formula; symmetry; system; functional; remark; result
(100)-oriented PdAuAg surface; C2; t_film = 9.2 Å; optB88-vdW; doubtful: it includes the strain energy of another functional's geometry; surface energy 1.20 J/m2
ordered ZrSi0.5Ge0.5O4; I-4m2; -; r2SCAN; -; formation energy -3.14 eV/atom
CaPtGe; Imm2; (100) surface, 8.6 Å film; HSE06; doubtful: it includes the strain energy of another functional's geometry; surface energy 1.10 J/m2
ScTaO4; P2/m; -; PBEsol; doubtful; electron effective mass 1.45 m_e
LaYAu2Ge2; Imm2; -; r2SCAN; -; density of states within about 0.4 eV of the Fermi level 0.404 states/eV per atom
SrPtAl2; R-3m; (11-20) surface, 6.5 Å film; PET-OMat-S (machine-learned potential); -; surface energy 1.00 J/m2
YInGaN3; -; (100) film, about 11 Å thick (on the ordered crystal's own axes), with P for the outermost N; HSE06; -; theoretical band gap 0.55 eV
Sc4C2SbTe; P-6m2; -; r2SCAN; -; density of states within about 0.4 eV of the Fermi level 0.306 states/eV per atom
(0001)-oriented Bi2Se3 surface; R-3c; t_film = 6.5 Å; MS-PBEl; -; ionization potential 4.87 eV
V6Ge2P; P31m; -; rev-vdW-DF2; -; density of states within about 0.4 eV of the Fermi level 0.889 states/eV per atom
SnReS4; Pmma; atomically thin sheet, 1-layer-thick film; r²SCAN+rVV10; -; density of states within about 0.2 eV of the Fermi level 0.394 states/eV per atom
(110)-oriented MnNi3Ga surface; C2/c; t_film = 7.8 Å; LDA; doubtful: it includes the strain energy of another functional's geometry; surface energy 2.48 J/m2
Na5HCl3F; Cm; -; SevenNet-0+D3(BJ) (machine-learned potential); -; volume 18.6 Å³/atom
ordered Cs0.5Rb1.5CdPb; Pm; -; PBEsol; -; volume 42.5 Å³/atom
MgCd3Zn2O6; Pm; Sb substituting for Mg, 1 in 4; r2SCAN; -; substitution energy 3.73 eV
(001)-oriented Y2HfO5 surface; Cmcm; t_film = 5.4 Å; PBEsol; -; ionization potential 4.03 eV
corundum-type Ga2O3; -; Ge-for-O substitution, 1 of 24 replaced; AM05; doubtful: it includes the strain energy of another functional's geometry; substitution energy 7.84 eV
Mo2As3; P21/m; -; TM; doubtful: it includes the strain energy of another functional's geometry; formation energy -0.27 eV/atom
Sr2Rh4Sn3Bi; P-4m2; neutral Rh vacancy (site 1 of 3), 30-atom host supercell; r2SCAN; -; "mean outward shift of the defect site's first shell of neighbours -0.153 Å; largest shift of a host atom 0.173 Å"
ordered Cu2SiTe0.5Se2.5; P1; -; r2SCAN; -; theoretical band gap 0.50 eV
(110)-oriented inverse Heusler Mn2CoSb surface; -; t_film = 4.2 Å; PBEsol; -; magnetic moment 2.13 μB/atom
rutile (TiO2); -; Rh-for-Ti substitution, 1 of 16 replaced; HSE06; -; "theoretical gap between filled and empty levels 1.525 eV; net spin moment of the cell 1 μB; largest spin moment on one atom 0.606 μB"
CsTl2NbTe4; I-42m; (001) surface, 9.0 Å film; LDA; -; ionization potential 5.51 eV
(100)-oriented BaSrCdAs2 surface; Cmc21; t_film = 9.0 Å; r2SCAN; -; theoretical smallest direct gap 0.904 eV